DFT results

Crystal & Symmetry & Theory & Magnetic moment [Bohr magnetons per atom] \\
\hline
alpha-yttrium pyrosilicate & - & r²SCAN & 0.00 \\
Ge1 Mg6 O8 & Fm$\bar{3}$m, no. 225 & HSE06+D3 & 0.00 \\